Simulation summary

Calculations on KAg2I3 (P21/m, #11) with HSEsol yield an E_f of -0.8 eV/atom.